Computed values

Compound & Symmetry & Method & Quadrupole coupling size (Ni) [MHz] & Highest NQR line (Ni) [MHz] \\
\hline
Eu1 Ni1 Si2 & Cmcm, #63 & DFT-r2SCAN & 4.94 & 2.60 \\